DFT results

Calculations on the reaction MoCp2H2 → C10H11Mo* + H* (by C-H scission; MoCp2H2 = bis(cyclopentadienyl)dihydridomolybdenum) on clean (111) facet of Pt (surface cell area 1.07 nm², p = 10 Pa) with transition-state theory on rev-vdW-DF2//r²SCAN+rVV10 (remark: this method missed its lab check on sticking probabilities; its electronic state is in doubt; the adsorbed molecule has a nearly broken bond; with estimated vibrations) yield an Arrhenius parameter E<sub>a</sub> for the rate constant from the adsorbed state at 250 °C of 0.72 eV and a log10 of the rate constant from the adsorbed state in s⁻¹ at 250 °C of 6.8.
Calculations on the reaction RhF6* + AlCl3* → RhF5* + AlCl3F* on Al/Rh-terminated RhAl(110) with optB88-vdW//rev-vdW-DF2 (remark: this method puts whole depositions too far uphill) yield a surface reaction energy ΔE, each adsorbate in its own cell of -3.98 eV.
With r²SCAN+rVV10 on rescaled PBEsol geometries, we obtain for the (5 5 -1) facet of cubic Cu in Fm-3m, cubic (unreconstructed (110) vicinal) (remark: not checked against measurements) a work function of 4.49 eV.
Calculations on Ni diffusing by the vacancy mechanism in tetragonal Mo<sub>2</sub>N in I4<sub>1</sub>/amd, tetragonal (substitutional on the Mo site, paired with V_Mo) with r²SCAN yield a Bader charge on Ni at the saddle point of 0.18 e, a Ni magnetic moment at the saddle point of 0.27 μ_B, a relaxation volume at the saddle point of -2.0 Å³, a minimum Ni-N distance at the transition state of 1.97 angstrom and a minimum Ni-Mo distance at the transition state of 2.45 angstrom.
With r²SCAN, we obtain for an O atom (bonded to 4 In; 3.18 Å from the defect) at an O vacancy holding one H (charge -1; as H on metal; the missing O was bonded to 2 In and 1 Ga; nearest metals In at 1.4 Å, In at 1.9 Å, Ga at 2.2 Å, In at 3.4 Å and In at 3.4 Å) in amorphous In-Ga oxide (In:Ga = 2:1) (remark: such values missed their lab check; a learned potential made the glass; metals trap two of the electrons, and in HSE06 such forms are almost never as stable as charge +1) a ¹⁷O quadrupolar coupling constant C_Q of 1.84 MHz and a quadrupolar asymmetry of 0.53.
Calculations on a freestanding 4.04 nm (111) film of cubic NiSi<sub>2</sub> in Fm-3m, cubic (39 atomic layers thick, terminated on each side by Si 0.78 Å above the next Ni plane before relaxation, current in the [1-21] direction at 300 K) with r²SCAN (remark: not checked against measurements) yield a ballistic-limit G/W (chemical potential shift Δμ = -0.2 eV) of 22.0 G₀/nm, a ballistic-limit G/W (chemical potential shift Δμ = -0.1 eV) of 23.8 G₀/nm, a ballistic-limit G/W (chemical potential shift Δμ = +0.1 eV) of 27.1 G₀/nm and a ballistic-limit G/W (chemical potential shift Δμ = +0.2 eV) of 28.7 G₀/nm.
With GGA-PBEsol, we obtain for Al<sub>0.67</sub>Sc<sub>0.33</sub>N in the zinc blende structure with compensating vacancy concentrations of 2.08% on the cation sublattice and 2.08% on the nitrogen sublattice (σ = 0, single SQS configuration, Al<sub>31</sub>Sc<sub>16</sub>N<sub>47</sub>) an a-axis lattice parameter of 4.540 angstrom.
With HSE06 on r²SCAN geometries, we obtain for a Ga atom (neighbours O at 1.81, 1.85, 1.89 and 1.92 Å; nearest metal Ga at 3.08 Å; 2.67 Å from the defect) at interstitial H (charge +1; as a hydroxyl; nearest metals Ga at 2.5 Å, Ga at 2.6 Å, In at 2.7 Å, Ga at 2.7 Å and In at 2.9 Å) in amorphous In-Ga mixed oxide with a molar In-to-Ga ratio of 1:2 (remark: such values missed their lab check; a learned potential made the glass; includes a lasting rearrangement of the glass) a ⁷¹Ga quadrupolar coupling constant C_Q of 15.3 MHz and a quadrupolar asymmetry of 0.52.